Calculated properties

Task: estimate the r²SCAN result for the v_N–B_Si complex in β-N4Si3 (Cs geometry, charge q = 0).
Answer: ⟨d(B–N)⟩ over 3 N neighbors of the defect B 1.491 angstrom and total magnetic moment (spin contribution) 0 Bohr magnetons

Task: estimate the GGA-PBEsol result for the band of the O-H stretch of OH bonded to Hf (the highest in wavenumber of 3 such; one mode per cell) at the reacting site before the step Hf-O-H* + HfCl4 → Hf-O-HfCl3* + HCl (earlier: HfCl4 binds at O-H and loses Cl as HCl, then H2O replaces the grafted group's Cl with OH, releasing HCl (three times)) on low-cristobalite SiO2(101) (single-silanol coverage: 4.9 nm⁻²) (cell covering 1.6 square nanometres) (remark: not checked against measurements; rough, from few k-points).
Answer: in-plane IR intensity per cell (x + y) 78 km/mol

Task: estimate the optB88-vdW//rev-vdW-DF2 result for Ta(NH2)I(ads) → TaI(ads) + NH2(ads) on ε-TaN(10-11) (N termination) (remark: this method puts whole depositions too far uphill).
Answer: reaction energy E_rxn, non-interacting separate adsorbates -0.09 eV

Q: What does r²SCAN give for an O atom (bonded to 4 Zn; 3.03 Å from the defect) at interstitial H (charge -1; as H on metal; nearest metals Zn at 1.7 Å, Zn at 1.7 Å, In at 2.8 Å, Ga at 3.0 Å and Zn at 3.4 Å) in amorphous In-Ga-Zn oxide (In:Ga:Zn = 1:1:4) (remark: not checked against measurements; a learned potential made the glass; usually not the lowest form at this charge; without the cell's charged background, about 0.2 eV higher per unit of positive charge; with the core hole its sign may differ)?
A: The O 1s binding energy shift in the initial-state approximation, relative to the O mean in the pristine film is 0.17 eV and the change in the atom's initial-state O 1s binding energy on introducing the defect is 0.08 eV.

Task: estimate the r2SCAN+rVV10 result for a surface Si atom (bonded to 3 Si, and to F of the adsorbate; 0.3 Å below the adsorbate-free surface's top heavy atom; one of 2 alike) beside reacted octafluorocyclobutane (split into C4F6 (with no bond to the surface) and 2 × F (on Si)) on clean Si(100)-p(2×2) surface with asymmetric dimers (adsorbate coverage of 0.85 per nm²) (remark: other products may be lower).
Answer: shortest Si–Si bond 2.35 angstrom, d_max(Si–Si) 2.41 angstrom and distance from surface Si to the bonded F atom of the adsorbate 1.61 angstrom

Task: estimate the optB88-vdW//rev-vdW-DF2 result for the reaction Pt(CH3)2(cod)(g) + SiH2I2(g) → PtSi(s) + 4 C2H2(g) + 3 H2(g) + 2 CH3(g) + 2 I(g) (cod: 1,5-cyclooctadiene) (remark: this method missed its lab check, putting depositions too far uphill).
Answer: reaction energy from total electronic energies 14.84 eV, ΔG_rxn (200 °C, each gas at 1 bar) 7.52 eV, ΔG_rxn (300 °C, each gas at 1 bar) 6.21 eV and ΔG_rxn (400 °C, each gas at 1 bar) 4.90 eV

Q: What does r2SCAN with HSE06 band edges give for the point defect Co_i in ferroelectric orthorhombic HfO2 (growth conditions chosen to minimise the dopant's formation energy, Co chemical potential 0 eV referenced to the element) (remark: a lower state may be missing; not checked against measurements)?
A: The formation energy at the VBM for charge state +3 is -4.38 eV, the formation energy at the VBM for charge state +2 is -2.41 eV, the formation energy at the VBM for charge state +1 is 0.18 eV, the formation energy at the VBM for charge state 0 is 4.18 eV, the formation energy at the VBM for charge state -1 is 9.10 eV and the formation energy with the Fermi level at midgap is 3.22 eV.

Q: What does HSE06 give for the point defect As_Al in wurtzite AlN (P6_3mc) (minimum-energy configuration at every charge state) (remark: not checked against measurements)?
A: The formation energy relative to the unstrained crystal at -1.5% hydrostatic volume strain, defect charge 0 is 142 meV, the formation energy relative to the unstrained crystal at +1.5% hydrostatic volume strain, defect charge 0 is -142 meV, the strain-induced shift in formation energy under -2% in-plane biaxial strain on (001), charge state q = 0 is 4 meV, the strain-induced shift in formation energy under +2% in-plane biaxial strain on (001), charge state q = 0 is -31 meV, the strain-induced shift in formation energy for the lowest-energy defect orientation, uniaxial stress along [100], -1% strain, q = 0 is 0 meV and the strain-induced shift in formation energy for the lowest-energy defect orientation, uniaxial stress along [100], +1% strain, q = 0 is -6 meV.

Q: What does HSE06 give for O interstitial near the amorphous HfO2/amorphous SiO2 interface (1.8 Å into the amorphous HfO2 from interface 2, bonded to 4 Hf at charge +2, bonded to 2 Hf + 1 Si at charge -2) (remark: one site in one model; the defect moves or rebonds away from this site)?
A: The net spin polarization N↑ − N↓ in charge state 0 is 0.00 Bohr magnetons, the length of the shortest bond formed by the O atom, with Hf, charge state 0 is 2.092 angstrom and the IAO-based partial atomic charge on O at total charge 0 is -0.82 e.

Task: estimate the r²SCAN result for tin on a ruthenium site at a coherent twin boundary (CTB) on (111) in Ru (Fm-3m) (remark: this method missed its lab check; the reference site may not be converged).
Answer: change in fault energy per 1% of sites, estimated for a dilute random solid solution 18.8 mJ/m²

Task: estimate the r2SCAN+rVV10 result for O2 adsorbed on hydroxylated anatase TiO2(001), with 4.7 terminal OH per nm² (coverage 0.78 per nm², intact) (remark: the real surface's reconstruction is left out).
Answer: adsorbate net charge from Bader analysis -0.01 e, vacuum level shift ΔE_vac due to adsorption -0.03 eV and absolute value of the Hirshfeld magnetic moment on the adsorbate 1.98 Bohr magnetons

Task: estimate the optB88-vdW//rev-vdW-DF2 result for the reaction (Cp)* → CHCHCHCHCH* on Rh(111) precovered with 4.0 CO per nm² (1.01 nm² of surface per periodic cell) (remark: not checked against measurements).
Answer: reaction energy E_rxn, non-interacting separate adsorbates 0.57 eV

Q: What does RPBE ΔSCF on r2SCAN+rVV10 geometries give for a C atom (bonded to H and C, and to Si and Co of the surface; one of 2 alike) of intact adsorbed C2H2 on bare CoSi2(111), ending in a Si-Co-Si trilayer (coverage 0.91 per nm²) (remark: its lab check passed, but had no case like this)?
A: The EB(C 1s) (EF = 0, calibrated to one experimental line) is 283.39 eV.

Task: estimate the r2SCAN molecular dynamics result for one impact of a neutral 5 eV Ar atom on (0001)-oriented graphite (polar angle of incidence 60°, impact parameters of 1.38 Å and 1.31 Å with respect to two first-layer C atoms, surface temperature 0 K, depth counted downward from the top host atom) (remark: the total energy wasn't well conserved; one trajectory, not a mean).
Answer: Ek(projectile) at t = 88.4 fs 3.62 eV, Ek(projectile) at t = 119.6 fs 3.78 eV, Ek(projectile) at t = 135.2 fs 3.82 eV, Ek(projectile) at t = 150.7 fs 3.84 eV and Ek(projectile) at t = 181.9 fs 3.84 eV

Task: estimate the LAK + Boltzmann transport with a constant mean free path result for GeNiPd (P4/nmm) (r2SCAN-optimized geometry) (remark: not checked against measurements).
Answer: orbital contribution to the transverse MR ratio (3-axis avg., B·λ = 100 T·nm) 1.4 %, orbital contribution to the transverse MR ratio (3-axis avg., B·λ = 1000 T·nm) 50 %, orbital Δρ∥/ρ0 averaged over three axes at Bℓ = 100 T·nm 0.97 % and orbital Δρ∥/ρ0 averaged over three axes at Bℓ = 1000 T·nm 30 %

Task: estimate the PBEsol + Boltzmann transport with a constant relaxation time result for GeIrTi (Pnma) (r2SCAN cell and atomic positions, with c > a > b) (remark: the same calculation in r2SCAN missed its lab check on Hall coefficients for a constant mean free path).
Answer: ordinary RH at 295 K (H ∥ a, low-field limit, negative if electron-like) -1.01 ×10⁻¹⁰ m³/C, 295 K ordinary Hall coeff. (low field, B along b, − for electrons, + for holes) 1.37 ×10⁻¹⁰ m³/C, ordinary Hall resistivity per unit field ρH/B at 295 K for weak B along c (negative for electron-like conduction) -0.498 ×10⁻¹⁰ m³/C and direction-averaged ordinary low-field Hall coefficient RH at 295 K (negative for electrons) -0.044 ×10⁻¹⁰ m³/C

Task: estimate the ωB97M-V//ωB97X-D3(BJ) result for the gas-phase dissociative ionization e⁻ + Si(NHMe) → Si⁺ + NHMe + 2 e⁻ (remark: not checked against measurements).
Answer: thermochemical reaction threshold ΔE(0 K) 12.08 eV

Q: What does LAK on r2SCAN geometries give for a 3C-SiC crystal (F-43m) with 1.8×10²¹ tin atoms per cubic centimeter incorporated on 3.7% of its carbon sites (periodic dopants in the neutral charge state, lattice vectors of the r2SCAN-relaxed undoped host, spin-orbit effects omitted) (remark: not checked against measurements)?
A: The ΔEC on doping (host-core aligned) is -0.102 eV, the band-unfolding weight of the CBM state is 92 % and the tin character of the conduction band edge is 5.0 %.

Task: estimate the LAK + Boltzmann transport with a constant mean free path result for Cu4S3Tl (P4/mmm) (r2SCAN-optimized geometry) (remark: not checked against measurements).
Answer: orbital contribution to the transverse MR ratio (3-axis avg., B·λ = 100 T·nm) 1.6 %, orbital contribution to the transverse MR ratio (3-axis avg., B·λ = 1000 T·nm) 52 %, orbital Δρ∥/ρ0 averaged over three axes at Bℓ = 100 T·nm 0.74 % and orbital Δρ∥/ρ0 averaged over three axes at Bℓ = 1000 T·nm 15 %

Q: What does vdW-DF2 give for PEt3 adsorbed on bare Cu(111) (coverage 0.67 × 10¹⁴ cm⁻², molecular state)?
A: The shortest bond from adsorbate P to surface Cu is 2.39 angstrom.

Q: What does ωB97M-V//PBE0-D3(BJ) give for the gas-phase reaction ZrCl3(O2CH) → ZrCl3 + O2CH (remark: not checked against measurements)?
A: The bond dissociation energy at 298 K (as an enthalpy) is 510.8 kJ mol⁻¹, the reaction Gibbs free energy at 298 K and 1 bar is 460 kJ mol⁻¹, the reaction Gibbs free energy at 500 K and 1 bar is 424 kJ mol⁻¹ and the reaction Gibbs free energy at 700 K and 1 bar is 389 kJ mol⁻¹.

Q: What does LAK on r2SCAN geometries give for a Zn atom (neighbours O at 1.83, 1.93 and 2.02 Å; nearest metal Zn at 2.65 Å; 6.43 Å from the defect) at an O vacancy holding one H (charge 0; as H on metal; the missing O was bonded to 1 In, 1 Ga and 2 Zn; nearest metals Zn at 1.9 Å, Ga at 2.0 Å, In at 2.1 Å, Zn at 2.3 Å and Zn at 3.4 Å) in amorphous In-Ga-Zn oxide (In:Ga:Zn = 1:1:2) (remark: not checked against measurements; a learned potential made the glass; it may ionize in a larger cell; the isotropic part lacks core polarization; this form is never the stable one in HSE06)?
A: The isotropic HFCC of ⁶⁷Zn is 14.6 MHz, the principal ⁶⁷Zn HFCC (smallest in magnitude) is 10.5 MHz, the zinc-67 principal hyperfine parameter A of intermediate magnitude is 13.5 MHz and the principal ⁶⁷Zn HFCC (largest in magnitude) is 19.8 MHz.

Task: estimate the harmonic transition-state theory on r2SCAN+rVV10//rev-vdW-DF2 result for the reaction CNH* → CN* + H* on Al/Sc-terminated Al3Sc(111) (remark: the same calculation in rev-vdW-DF2 missed its lab check on barriers).
Answer: lg(k_fwd/s⁻¹) at 200 °C 3.4, lg(k_fwd/s⁻¹) at 300 °C 5.2 and lg(k_fwd/s⁻¹) at 400 °C 6.6

Q: What does a collision-limit estimate on PBE0-D3(BJ) give for the gas-phase reaction Fe(dmbd)(CO)3 → Fe(dmbd)(CO)2 + CO (dmbd: 2,3-dimethylbutadiene) (remark: not checked against measurements; a ground state's spin is unsure)?
A: The log10 of the upper limit to the high-pressure-limit rate constant (s⁻¹) at 200 °C is -0.6, the log10 of the upper limit to the high-pressure-limit rate constant (s⁻¹) at 300 °C is 2.9 and the log10 of the upper limit to the high-pressure-limit rate constant (s⁻¹) at 400 °C is 5.4.